K2Tl3Cl5 [C2/m] | r2SCAN+rVV10 | distance to the next valence band: 0.04 eV
C14H14O5 [P-1] | r2SCAN+rVV10 | distance to the next valence band: 0.06 eV